According to r2SCAN+rVV10, SrSnSb2 [R-3m, No. 166] has a bulk modulus of 45 GPa.
At the r2SCAN+rVV10 level, VIn7Ga8Sb16 [I-42m, No. 121] shows a bulk modulus of 51 GPa.
According to r2SCAN, Nb36PdGa17C18 [P-6m2, No. 187] has a bulk modulus of 188 GPa.
According to r2SCAN, Lu2RuSn2 [C2/m] has a bulk modulus of 91 GPa.
At the r2SCAN level, W3I7 [C2/c, No. 15] shows a bulk modulus of 7 GPa.
According to r2SCAN, Rh5Al2As [Pbam, No. 55] has a bulk modulus of 213 GPa.
At the r2SCAN level, LiPd2Sb2 [P-6m2, No. 187] shows a bulk modulus of 97 GPa.
At the r2SCAN+rVV10 level, Mg3HgS4 [P-43m] shows a bulk modulus of 61 GPa.
According to r2SCAN, CaGaO(BO3) [Ccc2] has a bulk modulus of 88 GPa.
According to r2SCAN, Ca6ZrO8 [Fm-3m, No. 225] has a bulk modulus of 108 GPa.
According to r2SCAN, Cu16Zn7NiSn8Se24S8 [P1, No. 1] has a bulk modulus of 67 GPa.
According to r2SCAN, AgInSnS4 [Imma, No. 74] has a bulk modulus of 71 GPa.
According to r2SCAN, SmHO [F-43m, No. 216] has a bulk modulus of 127 GPa.
At the r2SCAN level, PuMoC2 [Pnma, No. 62] shows a bulk modulus of 206 GPa.
At the r2SCAN+rVV10 level, In4AsP3 [Amm2, No. 38] shows a bulk modulus of 68 GPa.
According to r2SCAN, Sc7CrHf16N16 [Fmmm] has a bulk modulus of 177 GPa.
According to r2SCAN+rVV10, NaCuIn2Te4 [I-4] has a bulk modulus of 38 GPa.
At the r2SCAN level, BaAg2F4 [Pnma, No. 62] shows a bulk modulus of 55 GPa.
According to r2SCAN, Sr5Bi3O [Pnma] has a bulk modulus of 33 GPa.
According to r2SCAN, Mg2ScO3 [Immm, No. 71] has a bulk modulus of 163 GPa.
According to r2SCAN, TaVMo2B4 [Amm2, No. 38] has a bulk modulus of 308 GPa.
According to r2SCAN, Pt3Au [R-3m] has a bulk modulus of 238 GPa.
According to r2SCAN+rVV10, Ni2SbTe [P-6m2, No. 187] has a bulk modulus of 119 GPa.
At the r2SCAN level, Li2Pt5Si3 [Cmc2_1, No. 36] shows a bulk modulus of 152 GPa.